Calculated properties

Within DD-RSH-CAM, the point defect Re_{C} in silicon carbodiimide nitride [Aea2, No. 41] is found to have a minimum Re–N interatomic distance in charge state +3 of 1.67 Å, a Re off-site displacement, q = +3 of 2.06 Å, a minimum Re–N interatomic distance in charge state +2 of 1.68 Å, a Re off-site displacement, q = +2 of 1.06 Å, a minimum Re–N interatomic distance in charge state +1 of 1.69 Å and a Re off-site displacement, q = +1 of 1.07 Å.